Computed values

Calculations on TaNb$_4$Mo (Cmmm) (+2% uniaxial strain along [100], other dimensions held) with HSE06 hybrid DFT yield a density of states within about 0.2 eV of the Fermi level of 0.952 states/eV per atom, an energy relative to the unstrained cell of 6.582 meV/atom and a uniaxial stress, positive in tension of 5.872 GPa. Calculations on CoNi$_7$ (Fm$\bar{3}$m) with HSE06 hybrid DFT yield a density of states within about 0.2 eV of the Fermi level of 0.491 states/eV per atom, a spin polarisation near the Fermi level of -47.83 % and a largest spin moment on one atom of 2.149 μB. Calculations on TaW$_3$ (Immm) (-1% biaxial strain in the (001) plane) with r²SCAN+SOC yield a density of states within about 0.2 eV of the Fermi level of 0.332 states/eV per atom, a mean Fermi velocity of 7.660 10⁵ m/s, an energy relative to the unstrained cell of 5.089 meV/atom and a mean in-plane stress, positive in tension of -5.030 GPa. With r2SCAN meta-GGA, we obtain for Ag2CoAl3 (P4/mmm) a density of states within about 0.2 eV of the Fermi level of 0.196 states/eV per atom, a spin polarisation near the Fermi level of -10.55 % and a largest spin moment on one atom of 0.942 μB. With r2SCAN meta-GGA, we obtain for Ti$_3$Mo$_2$Pt (P4/mmm) a density of states within about 0.2 eV of the Fermi level of 0.964 states/eV per atom. With DFT-LDA, we obtain for CaY$_3$Pt$_4$Zn$_2$ (C2) (on the lattice of CaY3Pt4Cd2) a density of states within about 0.2 eV of the Fermi level of 0.537 states/eV per atom. Calculations on Sc$_3$Pb (P6$_3$/mmc) with HISS yield a density of states within about 0.2 eV of the Fermi level of 1.178 states/eV per atom. With DFT-LDA, we obtain for Mo$_2$Nb$_3$N$_5$ (P$\bar{6}$m2) a density of states within about 0.2 eV of the Fermi level of 0.414 states/eV per atom.